Computed values

TaNb3Ni12 (space group Immm) by r2SCAN → V/N 12.0 A^3/atom
RhCo (space group #164) by SevenNet-0 (machine-learned potential) → V/N 12.6 A^3/atom
ordered Zr$_{0.5}$Ti$_{1.5}$Si (space group #42) by r2SCAN → V/N 16.5 A^3/atom
Li$_3$PTe$_2$Se$_2$ (space group #7) by SOGGA → V/N 25.1 A^3/atom
Rb$_2$NaRhBr$_6$ (space group #164) by HSE06 → V/N 34.8 A^3/atom
Y$_3$Zn (space group #65) by r2SCAN → V/N 28.3 A^3/atom
monoclinic Sn₃ReSe₈ (space group Cm, monoclinic) by rev-vdW-DF2 → V/N 25.1 A^3/atom
Sr$_2$CuFeO$_3$S (space group #129) by PBEsol → V/N 14.3 A^3/atom